DFT results

The reaction MoO2Cl2 → MoOCl2* + O* at a full inhibitor layer of (dimethylamino)trimethylsilane (bound by SiMe3(NMe2) → SiC5H14N* + ½ H2; 2.0 per nm²), less one molecule per cell, on bare Co(0001) slab (1.47 nm² supercell, gas pressure 10 Pa) was studied in transition-state theory on optB88-vdW//r2SCAN+rVV10 (remark: not checked against measurements; the product can fall back, so it assumes a further step that takes 1 s; with estimated vibrations), where its log10 of the net turnover frequency in s⁻¹ at 250 °C, neglecting competing reactions equals -4.7, its log10 of the net turnover frequency in s⁻¹ at 400 °C, neglecting competing reactions equals -3.6 and its log10 of the net turnover frequency in s⁻¹ at 550 °C, neglecting competing reactions equals -3.0.

The reaction Ru(EtCp)(NC4H4) → RuC11H13N(H)* (in which the surface's O-H bond parts, with what it took from the surface in brackets; Ru(EtCp)(NC4H4) = (ethylcyclopentadienyl)(pyrrolyl)ruthenium) on amorphous Ta2O5 with 4.7 OH per nm² (1.27 nm² cell, gas at 10 Pa) was studied in transition-state theory on r2SCAN+rVV10 (remark: this method missed its lab check on sticking probabilities; no saddle was found; one patch of a glass that a learned potential made; the path is probably at a poor site; the product can fall back, so it assumes a further step that takes 1 s; the slab has a lower form), where its log10 of the net turnover frequency in s⁻¹ at 150 °C, neglecting competing reactions equals -3.0, its log10 of the net turnover frequency in s⁻¹ at 250 °C, neglecting competing reactions equals -2.6, its log10 of the net turnover frequency in s⁻¹ at 350 °C, neglecting competing reactions equals -2.5 and its log10 of the net turnover frequency in s⁻¹ at 450 °C, neglecting competing reactions equals -3.9.

Within transition-state theory on HSE06-D3(BJ)//r2SCAN+rVV10, the reaction O-H* + HfCl4 → O-HfCl3* + HCl at a full inhibitor layer of aniline (bound by aniline + OH* → C6H6N* + H2O; 4.3 per nm²) on amorphous InGaZnO4 with 6.9 OH per nm² (1.16 nm² cell, gas at 10 Pa) (remark: not checked against measurements; from a constrained structure, not a true saddle; one patch of a glass that a learned potential made; the slab has a lower form; the top may be a constrained point on the way into the layer; with estimated vibrations) is found to have a log10 of the net turnover frequency in s⁻¹ at 150 °C, neglecting competing reactions of -13.2, a log10 of the net turnover frequency in s⁻¹ at 250 °C, neglecting competing reactions of -11.1 and a log10 of the net turnover frequency in s⁻¹ at 350 °C, neglecting competing reactions of -9.6.

The reaction [C5H7O2]* + Ru(cymene)(chd) → [C5H7O2]Ru(cymene)* + chd (Ru(cymene)(chd) = (1,3-cyclohexadiene)(p-cymene)ruthenium) at a full inhibitor layer of acetylacetone (enol) (bound by Hacac + NH2* → C5H7O2* + NH3; 3.4 per nm²) on amorphous Si3N4 film surface with NH2 and NH site densities of 4.3 and 4.3 nm⁻², respectively (1.16 nm² supercell, gas pressure 10 Pa) was studied in transition-state theory on optB88-vdW//r2SCAN+rVV10 (remark: not checked against measurements; its edge-sharing tetrahedra may be unusually reactive; no saddle was found; one patch of a glass that a learned potential made; the products lie above the transition state; the slab has a lower form; with estimated vibrations), where its log10 of the net turnover frequency in s⁻¹ at 150 °C, neglecting competing reactions equals -21.9, its log10 of the net turnover frequency in s⁻¹ at 250 °C, neglecting competing reactions equals -17.8 and its log10 of the net turnover frequency in s⁻¹ at 350 °C, neglecting competing reactions equals -14.9.

The reaction Mo(NtBu)2(NMe2)2 → Mo(NtBu)2(NMe2)* + NMe2* (Mo(NtBu)2(NMe2)2 = bis(tert-butylimido)bis(dimethylamido)molybdenum) at a full inhibitor layer of acetylacetone (enol) (bound by Hacac → C5H7O2* + ½ H2; 2.7 per nm²), less one molecule per cell, on bare W(110) slab (1.48 nm² supercell, gas pressure 10 Pa) was studied in transition-state theory on r2SCAN+rVV10 (remark: not checked against measurements; a product has no bond to the surface, and might desorb; its electronic state is in doubt; the product can fall back, so it assumes a further step that takes 1 s; with estimated vibrations), where its log10 of the net turnover frequency in s⁻¹ at 150 °C, neglecting competing reactions equals -12.6, its log10 of the net turnover frequency in s⁻¹ at 250 °C, neglecting competing reactions equals -14.0 and its log10 of the net turnover frequency in s⁻¹ at 350 °C, neglecting competing reactions equals -14.9.

The reaction O-H* + Si3H8 → O-SiH2(SiH3)* + SiH4 on amorphous SiO2 surface with an OH density of 4.1 nm⁻² (1.45 nm² supercell, gas pressure 10 Pa) was studied in transition-state theory on rev-vdW-DF2//r2SCAN+rVV10 (remark: this method missed its lab check on sticking probabilities; one patch of a glass that a learned potential made; the slab has a lower form; with estimated vibrations), where its log10 of the net turnover frequency in s⁻¹ at 150 °C, neglecting competing reactions equals -15.2, its log10 of the net turnover frequency in s⁻¹ at 250 °C, neglecting competing reactions equals -12.5, its log10 of the net turnover frequency in s⁻¹ at 350 °C, neglecting competing reactions equals -10.7 and its log10 of the net turnover frequency in s⁻¹ at 450 °C, neglecting competing reactions equals -9.4.

Within transition-state theory on rev-vdW-DF2//r2SCAN+rVV10, the reaction N-H* + GeCl4 → N-GeCl3* + HCl on amorphous Si2N2O surface terminated with 1.7 NH2, 3.4 OH and 3.4 NH groups per nm² (1.18 nm² supercell, gas pressure 10 Pa) (remark: this method missed its lab check on sticking probabilities; includes a surface proton's move; its edge-sharing tetrahedra may be unusually reactive; one patch of a glass that a learned potential made; the slab has a lower form) is found to have a log10 of the net turnover frequency in s⁻¹ at 150 °C, neglecting competing reactions of -2.4, a log10 of the net turnover frequency in s⁻¹ at 250 °C, neglecting competing reactions of -2.1, a log10 of the net turnover frequency in s⁻¹ at 350 °C, neglecting competing reactions of -1.9 and a log10 of the net turnover frequency in s⁻¹ at 450 °C, neglecting competing reactions of -1.8.

The reaction Hf(NMe2)4 → Hf(NMe2)3* + NMe2* (Hf(NMe2)4 = tetrakis(dimethylamido)hafnium) at a full inhibitor layer of HCOOH (bound by HCOOH → CHO2* + ½ H2; 7.6 per nm²), less one molecule per cell, on bare Ru(0001) slab (1.57 nm² supercell, gas pressure 10 Pa) was studied in transition-state theory on optB88-vdW//r2SCAN+rVV10 (remark: not checked against measurements; the inhibitors move aside, over an unknown barrier; the product can fall back, so it assumes a further step that takes 1 s; with estimated vibrations), where its log10 of the net turnover frequency in s⁻¹ at 150 °C, neglecting competing reactions equals -10.0, its log10 of the net turnover frequency in s⁻¹ at 250 °C, neglecting competing reactions equals -11.2 and its log10 of the net turnover frequency in s⁻¹ at 350 °C, neglecting competing reactions equals -12.6.

The reaction [C4H10O3P]* + Mo(cht)(CO)3 → [C4H10O3P]Mo(cht)(CO)2* + CO (Mo(cht)(CO)3 = tricarbonyl(cycloheptatriene)molybdenum) at a full inhibitor layer of butylphosphonic acid (bound by BuPO3H2 + OH* → PC4H10O3* + H2O; 5.4 per nm²) on amorphous Al2O3 surface with an OH density of 7.2 nm⁻² (1.11 nm² supercell, gas pressure 10 Pa) was studied in transition-state theory on r2SCAN+rVV10 (remark: not checked against measurements; a higher saddle may lie on the way; from a constrained structure, not a true saddle; one patch of a glass that a learned potential made; the reference layer relaxed to a lower form; the slab has a lower form; with estimated vibrations), where its log10 of the net turnover frequency in s⁻¹ at 150 °C, neglecting competing reactions equals -28.4, its log10 of the net turnover frequency in s⁻¹ at 250 °C, neglecting competing reactions equals -23.4 and its log10 of the net turnover frequency in s⁻¹ at 350 °C, neglecting competing reactions equals -20.0.

Within transition-state theory on rev-vdW-DF2//r2SCAN+rVV10, the reaction Ru(dmbd)(CO)3 → Ru(dmbd)(CO)2* + CO* (Ru(dmbd)(CO)3 = tricarbonyl(2,3-dimethylbutadiene)ruthenium) at a full inhibitor layer of pyridine (bound by pyridine → C5H4N* + ½ H2; 4.5 per nm²), less one molecule per cell, on pristine TiN(100) (1.78 nm² supercell, gas pressure 10 Pa) (remark: not checked against measurements; its electronic state is in doubt; the product can fall back, so it assumes a further step that takes 1 s; with estimated vibrations) is found to have a log10 of the net turnover frequency in s⁻¹ at 150 °C, neglecting competing reactions of -20.6, a log10 of the net turnover frequency in s⁻¹ at 250 °C, neglecting competing reactions of -19.8 and a log10 of the net turnover frequency in s⁻¹ at 350 °C, neglecting competing reactions of -19.2.

Within transition-state theory on rev-vdW-DF2//r2SCAN+rVV10, the reaction [C2H5O]* + Hf(NMe2)4 → NMe2* + [C2H5O]Hf(NMe2)3 (Hf(NMe2)4 = tetrakis(dimethylamido)hafnium) at a full inhibitor layer of ethanol (bound by EtOH + OH* → C2H5O* + H2O; 4.1 per nm²), less one molecule per cell, on amorphous TiO2 surface with an OH density of 4.1 nm⁻² (1.46 nm² supercell, gas pressure 10 Pa) (remark: not checked against measurements; a higher saddle may lie on the way; in the adsorbed product the ligand only bridges to the surface; no saddle was found; one patch of a glass that a learned potential made; the products lie above the transition state; with estimated vibrations) is found to have a log10 of the net turnover frequency in s⁻¹ at 150 °C, neglecting competing reactions of 3.2, a log10 of the net turnover frequency in s⁻¹ at 250 °C, neglecting competing reactions of 3.2 and a log10 of the net turnover frequency in s⁻¹ at 350 °C, neglecting competing reactions of 2.9.

Within transition-state theory on optB88-vdW//r2SCAN+rVV10, the reaction Ru(EtCp)2 → Ru(EtCp)* + EtCp* (Ru(EtCp)2 = bis(ethylcyclopentadienyl)ruthenium) at a full inhibitor layer of butylphosphonic acid (bound by BuPO3H2 → PC4H10O3* + ½ H2; 5.9 per nm²) on bare Mo(110) (1.54 nm² cell, gas at 10 Pa) (remark: not checked against measurements; a structure isn't fully relaxed; a surface atom is drawn up, over an unknown barrier; from a constrained structure, not a true saddle; its electronic state is in doubt; the final products' energy is unknown; with estimated vibrations) is found to have a log10 of the net turnover frequency in s⁻¹ at 150 °C, neglecting competing reactions of -101.2, a log10 of the net turnover frequency in s⁻¹ at 250 °C, neglecting competing reactions of -82.1 and a log10 of the net turnover frequency in s⁻¹ at 350 °C, neglecting competing reactions of -69.2.